DFT results

Formula & System & Functional & Remark & Shortest nonbonded distance from F of the adsorbed species to H of the substrate surface [Å] & Largest change in S-F bond length on adsorption [Å] \\
\hline
SF6 adsorbed on GaN(0001), with NH2 on three in four of the top Ga atoms and NH3 on the rest & coverage 0.95 per nm², intact & r²SCAN+rVV10 & the slab has an unscreened polarization field & 2.67 & 0.007 \\